A pair made of a Mg-for-Hf substitution and an Y-for-Zr substitution in HfZrO4 (HZO) in Pc (ferroelectric orthorhombic phase with alternating (001) planes of Hf and Zr, q = -1) was studied in r2SCAN (remark: such values missed their lab check), where its initial-state O 1s core-level binding energy shift relative to the pristine crystal for an atom 3.9 Å from the defect center equals -0.55 eV and its initial-state O 1s core-level binding energy shift relative to the pristine crystal for an atom 4.1 Å from the defect center equals -0.27 eV.
Within r2SCAN, a pair made of a Hf-for-Y substitution and a N-for-O substitution in cubic yttria in Ia-3 (0 charge state, on the yttrium site with 6 oxygen neighbors between 2.25 and 2.33 Å) (remark: such values missed their lab check) is found to have an initial-state O 1s core-level binding energy shift relative to the pristine crystal for an atom 3.7 Å from the defect center of -0.09 eV.